First-principles data

| compound | space group | case | method | remark | result |
|---|---|---|---|---|---|
| (benzene)(1,3-cyclohexadiene)ruthenium adsorbed on Si(100)-(2×1), with one OH and one H on each dimer, and every OH on the same side of the row | - | molecular adsorption, coverage 0.85 nm⁻² | r2SCAN+rVV10 | - | closest nonbonded contact between adsorbate Ru and surface H 2.71 Å; largest adsorption-induced change in Ru-C bond length 0.050 Å; largest change in C-C bond length on adsorption 0.012 Å |
| amorphous InGaZnO4 (a-InGaZnO4) | - | O atom (bonded to 2 In and 2 Ga; 2.48 Å from the defect) at an O vacancy holding one H (charge -1; as H on metal; the missing O was bonded to 1 In, 1 Ga and 1 Zn; nearest metals In at 1.8 Å, Zn at 1.9 Å, Ga at 2.1 Å, In at 2.7 Å and In at 3.5 Å) | LAK on r2SCAN geometries | such values missed their lab check; a learned potential made the glass; it may ionize in a larger cell; metals trap two of the electrons, and in HSE06 such forms are almost never as stable as charge +1; the sign means little, as η is near 1 | ¹⁷O quadrupolar coupling constant C_Q 3.16 MHz |
| amorphous Ga2O3 | - | O atom (bonded to 3 Ga; 3.80 Å from the defect) at interstitial H (charge -1; as a hydroxyl; nearest metals Ga at 2.4 Å, Ga at 2.4 Å, Ga at 2.5 Å, Ga at 2.8 Å and Ga at 3.2 Å) | HSE06 on r2SCAN geometries | such values missed their lab check; a learned potential made the glass; metals trap two of the electrons, and in HSE06 such forms are almost never as stable as charge +1; includes a lasting rearrangement of the glass | ¹⁷O quadrupolar coupling constant C_Q 5.47 MHz |
| AlHCl2/θ-CuAl2(001) (Al-terminated) | - | - | detailed balance with unit sticking on RPBE//rev-vdW-DF2 | the same calculation in rev-vdW-DF2 missed its lab check on binding energies | desorption rate constant at 200 °C, log10(k/s⁻¹) 5.2; desorption rate constant at 300 °C, log10(k/s⁻¹) 7.1; desorption rate constant at 400 °C, log10(k/s⁻¹) 8.5 |
| electron-impact ion-pair formation from gas-phase (SiH3)2O yielding SiH3⁻ and rearranged SiH3O⁺ | - | - | CCSD(T)//ωB97X-D3(BJ) | not checked against measurements | minimum energy thermochemically required for the reaction at 0 K 10.31 eV |
| polar o-phase (Pca21) HfO2 (111) film with 5 layers of metal ions and vacuum on both sides | - | clean slab at +1.5% equibiaxial strain, polar axis along [001] | r2SCAN+rVV10 | not checked against measurements | polar displacement in the middle of the film as a fraction of the bulk value, along the bulk displacement direction 78 %; magnitude of the in-plane cation–anion polar displacement at the film center 0.216 Å; out-of-plane cation displacement relative to the anions at the slab centre (towards the positive face) 0.062 Å |
| a-SiN:H ([H] = 20 at.%, cell composition Si44N62H26) | - | reaction Si-H + H2O → Si-OH + H2 of one molecule with one Si-H bond, single site chosen for low TS energy, bond length: 1.49 Å, attacked Si coordination: 1 H + 3 N, leaving H coordination: 1 Si | r2SCAN+rVV10 | this method missed its lab check on reaction energies; the glass is a bond-switching model | free energy change of the reaction at 25 °C with the by-product evolved as gas and every gaseous species at 1 bar -1.40 eV; free energy change of the reaction at 400 °C with the by-product evolved as gas and every gaseous species at 1 bar -1.27 eV; free energy change of the reaction at 900 °C with the by-product evolved as gas and every gaseous species at 1 bar -1.13 eV |
| the gas-phase dissociative electron attachment e⁻ + MoMe3 → MoMe2 + CH3⁻ | - | - | ωB97M-V//ωB97X-D3(BJ) | not checked against measurements | minimum energy thermochemically required for the reaction at 0 K 2.45 eV |
| Mo | Im-3m, no. 229 | free-standing 1.12 nm thick (110) film, slab of 5 atomic layers, ordered H adlayer (7.1 atoms/nm²) on the top surface, 300 K, transport along [1-1-1] | RPBE on rescaled r2SCAN geometries | not checked against measurements | width-normalized ballistic conductance 17.0 G₀/nm; ballistic conductance per unit cross-sectional area 1.17 ×10¹⁵ S/m²; area-normalized ballistic conductance relative to bulk 0.961; (σ/τ)/(σ/τ)_bulk at equal constant τ 0.666; ballistic conductance normalized to the clean-film value in the same crystallographic direction 0.864 |
| PdYGe | Imm2, no. 44 | geometry optimized at the r²SCAN level, axis convention a < c < b | hybrid DFT (HSE06) | - | G/A (ballistic) across (001) 0.216 ×10¹⁵ S/m²; G/A (ballistic) across (100) 0.412 ×10¹⁵ S/m²; G/A (ballistic) across (010) 0.201 ×10¹⁵ S/m²; G/A (ballistic) across (110) 0.406 ×10¹⁵ S/m²; G/A (ballistic) across (101) 0.373 ×10¹⁵ S/m²; G/A (ballistic) across (011) 0.218 ×10¹⁵ S/m² |
| β-Si3N4(0001) (6.0 NH2/nm², 6.0 NH/nm²) | - | N atom (in C2H11AlHfN3; bonded to 2 H and Hf; accepting an H bond from N) of the adsorbed product of the step Hf-N-H* + AlMe3 → Hf-N-AlMe2* + CH4 (earlier: HfCl4 binds at N-H and loses Cl as HCl, then NH3 replaces the grafted group's Cl with NH2, releasing HCl (three times)), θ = 0.67 nm⁻² | r2SCAN ΔSCF on r2SCAN+rVV10 geometries | its lab check passed, but had no case like this; the product may have lower forms | binding energy Eb of the nitrogen 1s level with respect to the vacuum level of the surface without adsorbates (calibrated to one measured line) 400.69 eV; N 1s CLS relative to the substrate component 0.27 eV; initial-state component of the N 1s binding energy shift with respect to the substrate line -0.49 eV; N 1s final-state shift vs. the substrate line 0.76 eV |
| BaLiGe2 | Pnma, no. 62 | r2SCAN-optimized geometry with lattice parameters b < a < c | PBEsol + Boltzmann transport with a constant mean free path | not checked against measurements | orbital MR (B ⊥ I, Bλ = 100 T nm, three-axis average) 0.88 %; orbital MR (B ⊥ I, Bλ = 1000 T nm, three-axis average) 38 %; orbital Δρ∥/ρ0 averaged over three axes at Bℓ = 100 T·nm 0.40 %; orbital Δρ∥/ρ0 averaged over three axes at Bℓ = 1000 T·nm 14 % |
| clean Co(0001) | - | surface Co atom (bonded to 9 Co, and to O and C of the adsorbate; 0.1 Å above the adsorbate-free surface's top heavy atom; one of 2 alike) beside reacted W(CO)6 (split into C5O5W (on Co) and CO (on Co)), θ = 1.19 nm⁻² | r2SCAN on r2SCAN+rVV10 geometries | other products may be lower | ground-state QTAIM charge of Co 0.17 e; Q_Bader of Co (final state, incl. core-hole charge) 0.05 e; m_spin at the Co site (ground state) 1.84 Bohr magnetons; on-site spin magnetic moment μs of Co (XPS final state, with core hole) 0.51 Bohr magnetons |
| wurtzite Al0.67Sc0.33N containing 16.7 at.% gallium relative to total cations | - | (0001)-oriented film at 0% epitaxial strain, biaxial, one Al24Sc16Ga8N48 special quasirandom structure, uniform switching through the hexagonal layered (h-BN-type) phase | HSE06 on r2SCAN+rVV10 geometries | - | calculated band-gap energy (at the transition state) 2.72 eV |
| Sb in place of one Si atom 6.1 Å below the Si-terminated CoSi2(111) surface | - | - | rev-vdW-DF2 | this method missed its lab check on pure metals; the thin clean slab is slightly more stable with its upper planes slid | substitution energy E_sub with SbH3 gas minus 3/2 H2 as the Sb reservoir and solid Si as the Si reservoir 0.24 eV |
| *Al(CH3)2Cl + *RhF6 → *Al(CH3)2ClF + *RhF5 on the mixed Al/Rh-terminated RhAl(110) surface | - | - | optB88-vdW//rev-vdW-DF2 | this method puts whole depositions too far uphill | reaction energy for separately adsorbed reactants and products -3.96 eV |